Computed values

rhombohedral InGaZnO₄ (R3m) with Ti substituting for 25% of the Zn (3.1×10²¹ dopants per cm³), crystal with separate Ga and Zn layers, neutral dopants in a periodic supercell, undoped r2SCAN lattice parameters, Cs site symmetry, without SOC / LAK on r²SCAN geometries (remark: not checked against measurements; another form is close in energy, and other methods may prefer it) / v_doped/v_undoped (band velocity at the Fermi surface, supercell folding corrected): 0.98 / Bloch character of the unfolded band at the Fermi energy: 93 % / Ti character of the band at the Fermi surface: 3.3 % / pre-doping band weight on the replaced atom at EF: 2.0 %